First-principles data

With r2SCAN, we obtain for TlBa7(BO3)6 (R-3) a principal EFG component Vzz at the Tl site of 10.9 ×10²¹ V/m², a quadrupole asymmetry parameter for thallium of 0.00, a principal EFG component Vzz at the B site of 2.60 ×10²¹ V/m², a quadrupole asymmetry parameter for boron of 0.21, a B quadrupolar coupling constant CQ (absolute value) of 2.56 MHz and a highest ν_NQR(B) of 1.29 MHz.